DFT results

Within PBEsol ΔSCF on r2SCAN+rVV10 geometries, a surface O atom (bonded to H and Si, and to Hf of the adsorbate; donating an H bond to O; 0.8 Å below the adsorbate-free surface's top heavy atom) beside the adsorbed product of the step O-H* + HfCl4 → O-HfCl3* + HCl on amorphous SiO2 with 4.1 OH per nm² (coverage 0.69 per nm²) (remark: its lab check passed, but had no case like this; one small patch, and a learned potential made the glass; the surface is metastable, as it has a lower form; the product may have lower forms) is found to have a binding energy E$_{b}$ of the oxygen 1s level with respect to the vacuum level of the surface without adsorbates (calibrated to one measured line) of 539.46 eV and an O 1s binding energy shift relative to the substrate peak of 1.30 eV.